First-principles data

According to r2SCAN, Y<sub>2</sub>Hf<sub>2</sub>Ir<sub>3</sub>(10-11) [R-3m, no. 166] (3.9 Å slab) has a work function Φ of 2.77 eV.